Within r²SCAN, BaMg$_{2}$AgGa (space group I4mm, no. 107) is found to have a quadrupole coupling size (Ga) of 18.1 MHz and a highest NQR line (Ga) of 9.05 MHz.
Within r²SCAN, La$_{6}$InSn (space group P4/mmm, no. 123) is found to have a magnetisation of 0.066 T and a spin polarisation at Fermi level of 3 %.
Within r²SCAN, TiMn2C (space group P4/nmm) is found to have a mean interband ε2 from 800 to 2500 nm of 18.
Within r²SCAN, Pd$_{12}$In$_{3}$Al (space group P4/mmm, no. 123) is found to have a resistivity times mean free path along worst axis of 13.8 ×10⁻¹⁶ Ω m².
Within r²SCAN, NiPtBi2 (space group P-3m1) is found to have a nearest neighbours (Ni–Pt) of 2.66 Å and a nearest neighbours (Ni–Bi) of 2.77 Å.
Within r²SCAN+U, CuHgF$_{4}$ (space group I4/mcm, no. 140) is found to have a nearest neighbours (Cu–F) of 1.90 Å and a nearest neighbours (Hg–F) of 2.39 Å.
Within GW (G₀W₀@HSE06), hexagonal NiSe (space group P63/mmc) is found to have a calculated least direct gap of 1.78 eV, a calculated band gap with spin-orbit coupling of 1.33 eV, a quasiparticle weight at valence top of 0.79 and a quasiparticle weight at conduction bottom of 0.69.
Within r²SCAN+U, Li$_{2}$CdNpF$_{8}$ (space group I-4, no. 82) is found to have a magnetisation of 0.24 T.
Ni7AlSb2P2 (space group I4/mmm) was studied in r²SCAN, where its interband ε2 (3 eV) equals 11 and its interband ε2 (5 eV) equals 6.7.
Within r²SCAN, Sr$_{2}$CaPt$_{4}$Sb$_{3}$ (space group P-4m2, no. 115) is found to have a quadrupole coupling size (Ca) of 2.76 MHz and a highest NQR line (Ca) of 0.591 MHz.
Within r²SCAN, LaRhGe2Si (space group I4mm) is found to have an interband ε2 (0.5 eV) of 31, an interband ε2 (0.75 eV) of 28, an interband ε2 (1 eV) of 20, an interband ε2 (1.25 eV) of 25, an interband ε2 (1.5 eV) of 36 and an interband ε2 (2 eV) of 22.
Ag$_{4}$RhF$_{7}$ (space group C2/m, no. 12) was studied in r²SCAN, where its mean Bader basin volume (Ag) equals 18.2 Å³, its mean Bader basin volume (Rh) equals 11.5 Å³ and its mean Bader basin volume (F) equals 12.0 Å³.
Within r²SCAN, LaRuIn$_{4}$ (space group Cmcm, no. 63) is found to have an interband ε2 (3 eV) of 13 and an interband ε2 (5 eV) of 7.9.
Within HSE06, Cs$_{3}$La$_{2}$PuSe$_{6}$ (space group C2/m, no. 12) is found to have a calculated least direct gap of 2.75 eV.
Within r²SCAN+rVV10 shifted to the HSE06 gap, CuAuAl2Te4 (space group I-4) is found to have a calculated onset above band gap of 0.09 eV, an onset of direct absorption at 10 per μm of 2.66 eV, a direct absorption at 589 nm of 2.8 per μm and an efficiency of an ideal solar cell 0.5 μm thick by direct absorption of 23.8 %.
Sc$_{2}$Ir$_{5}$SiB$_{2}$ (space group P4/mbm, no. 127) was studied in r²SCAN, where its permittivity at 633 nm (ε1) equals 15 and its permittivity at 633 nm (ε2) equals 15.
Within r²SCAN+rVV10, NaBNH$_{5}$ (space group Pbca, no. 61) is found to have a mean Bader charge (Na) of 0.87 e, a mean Bader charge (B) of 1.95 e, a mean Bader charge (N) of -1.48 e and a mean Bader charge (H) of -0.27 e.
Th3Au2Si4 (space group C2/m) was studied in r²SCAN, where its permittivity at 633 nm (ε1) equals 0.14 and its permittivity at 633 nm (ε2) equals 19.
Na$_{2}$TlIn$_{6}$ (space group R-3m, no. 166) was studied in r²SCAN, where its states at the Fermi level equals 0.38 per eV per atom.
Within r²SCAN, LiVN$_{2}$ (space group I-42d, no. 122) is found to have a distance to the next valence band of 0.23 eV.
BiRh$_{2}$Se$_{2}$ (space group P2$_{1}$/m, no. 11) was studied in r²SCAN, where its formation energy equals -0.34 eV/atom.
Ta$_{5}$Ni (space group C2/m, no. 12) was studied in r²SCAN (remark: metallic, and in good metals electrons carry most of the heat), where its bulk over shear modulus equals 3.20, its longitudinal sound speed equals 4.30 km/s, its transverse sound speed equals 2.02 km/s, its mean sound speed equals 2.28 km/s, its Debye temperature equals 264 K and its minimum lattice thermal conductivity equals 0.71 W/(m K).
Within r²SCAN, SrAl(PO4)2 (space group P-3m1) is found to have a unscreened plasma energy of free electrons of 1.33 eV, a least unscreened plasma energy over polarisations of 1.26 eV, a lowest plasmon of 1.32 eV, a width of clear window above plasmon of 7.62 eV, a sunlight absorbed by an opaque piece of 80 % and a daylight through a 10 nm film of 93 %.
LaYI$_{5}$ (space group P2$_{1}$/m, no. 11) was studied in r²SCAN+rVV10, where its magnetic moment equals 0.00 μB/atom.